| Formula | Symmetry | Case | Functional | Remark | Result | observed |
|---|---|---|---|---|---|---|
| Mn2RuC6N6 | P-31m, no. 162 | point defect V_{Mn}[0], 30-atom supercell, referenced to the pure elements | DFT (PBEsol) | - | defect formation enthalpy ΔHf 1.52 eV | - |
| Pt2Al3 | C2/m | - | r2SCAN meta-GGA | - | a-axis length 7.297 Å; b-axis length 4.212 Å; lattice parameter c 5.187 Å; density ρ 9.816 g/cm^3; avg. NN distance rNN 2.513 Å; avg. distance from Al to its 6 NNs 2.628 Å | Pt2Al3 (phase not stated): density 9.862 g/cm³ (phase stable below 1794 K, X-ray) |
| WMo3Se8 | P-6m2 | Cl substituting for Se (site 2 of 4), 12.5% Cl | HSE06+D3(BJ) | - | calculated E_gap (HOMO-LUMO) 0.000 eV; net spin magnetization integrated over the cell 1 Bohr magnetons; largest atomic spin magnetic moment 0.838 Bohr magnetons | - |
| Zr3Ga5 | Cmcm | Li substituting for Ga (site 1 of 3), 1 in 20 | DFT (PBEsol) | - | substitutional energy 0.73 eV | - |
| titanium molybdenum chromium nitride (Ti2Mo5CrN8) | P3m1, no. 156 | - | HSE06 hybrid DFT | - | largest atomic spin magnetic moment 2.419 Bohr magnetons | - |
| Nb2Ni2GeSi | P4mm | neutral Si-on-Ge antisite, 24-atom cell | HSE06 hybrid DFT | - | density of states N(E) averaged over approximately EF ± 0.4 eV 0.557 states/eV per atom | - |
| intermetallic Ni6Cu5Al | Immm, no. 71 | (001) surface plane, 16.0 Å thick film | vdW-DF2 | doubtful: it includes the strain energy of another functional's geometry | surface energy 1.32 J m⁻² | - |
| intermetallic CrPd5Au6 | Immm, no. 71 | - | DFT (PBEsol) | not the ground state | longitudinal wave velocity of the polycrystalline aggregate 3.980 km/s; speed of sound (shear waves, polycrystal) 1.760 km/s; Debye temperature ΘD from the average sound velocity 236.3 K | - |
| intermetallic Co2Ni5Pd | Pm, no. 6 | - | MACE-MPA-0 (machine-learned potential) | - | E_form 0.04 eV/atom | - |
| rubidium niobium fluoride (Rb2NbF6) | P-3m1, no. 164 | - | DFT (PBEsol) | - | density of states N(E) averaged over approximately EF ± 0.4 eV 0.909 states/eV per atom | - |
| intermetallic CoSn4 | I4_1/acd, no. 142 | (001) surface plane, 11.5 Å thick film | r2SCAN meta-GGA | doubtful | density of states N(E) averaged over approximately EF ± 0.2 eV 0.577 states/eV per atom | - |
| rock-salt gallium mononitride | - | point defect Pb_{Ga}, 1 out of 27 | r2SCAN meta-GGA | - | a-axis length 4.257 Å; average distance from the dopant site to its 6 nearest neighbors 2.246 Å; change in cell volume per atom 2.881 % | - |